First-principles data

| formula | method | remark | thermochemical threshold at 0 K [eV] |
|---|---|---|---|
| gas-phase dissociative ionization e⁻ + Se(NH2)(OtBu) → Se(OtBu)⁺ + NH2 + 2 e⁻ | PBE0-D3(BJ)//ωB97X-D3(BJ) | not checked against measurements | 10.66 |